First-principles data

At the PBE0-D3(BJ) level, the gas-phase reaction NH2Cl → NHCl + H shows an initial-state N-H bond length for the ligand that is lost of 1.015 Å, a summed Wiberg-Mayer bond order to the departing ligand of 0.88, an inverse compliance constant of the breaking bond of 685 N/m, a q<sub>Bader</sub>(LG), reactant (LG = leaving group) of 0.39 e and a vertical bond dissociation energy, electronic energy only of 404 kJ mol⁻¹.